Computed values

Formula & Case & Theory & Remark & Isotropic ²⁹Si hyperfine coupling a [MHz] & Axial ²⁹Si hyperfine coupling b (A∥ = a + 2b) [MHz] \\
\hline
4H-SiC & vanadium-for-Si substitution neighboring a C-on-Si antisite, 4H polytype, charge -1, spin 1, on the quasi-cubic site of Si and the quasi-cubic site of Si, about C1 symmetry, nucleus: Si with 4 C at 1.85 to 1.91 Å, 3.06 Å from the atom with the most spin & r²SCAN on HSE06 geometries & the isotropic part lacks core polarization & -21.8 & -0.74 \\